Computed values

1. Cu₂HgSiSeS₃ (Cm): GAM CBM effective mass 0.15 m0
2. Sr₃As₂ (tristrontium diarsenide) (P3̄m1): HSE (remark: doubtful: it relaxed to a cell whose proportions differ from the given one's by over 8%) CBM effective mass 0.17 m0
3. CsAsTe₂ (R3m): r²SCAN CBM effective mass 0.14 m0
4. InAl2AsP2 (P3m1): GGA-PBEsol CBM effective mass 0.34 m0
5. GaAl₄N₂P₃ (I4̄m2): r²SCAN (remark: doubtful: the gap is so narrow that the bands may be inverted) CBM effective mass 0.15 m0
6. Li₂CaOTe (P4/mmm): GGA-PBEsol CBM effective mass 0.30 m0
7. Ge₂CdS₂Te (P3m1): r²SCAN CBM effective mass 0.24 m0
8. LiZnSO₄F (C2/c): BEEF-vdW CBM effective mass 0.54 m0
9. rubidium cadmium phosphide (RbCdP) (P4/nmm): TM CBM effective mass 0.13 m0
10. KCuGaBO₄ (I4̄): r²SCAN CBM effective mass 0.39 m0
11. magnesium vanadium oxide (Mg₂VO₃) (Immm): HSE CBM effective mass 0.37 m0
12. barium copper oxide (BaCu₂O₄) (I4₁/a): GGA-PBEsol (remark: doubtful) CBM effective mass 6.53 m0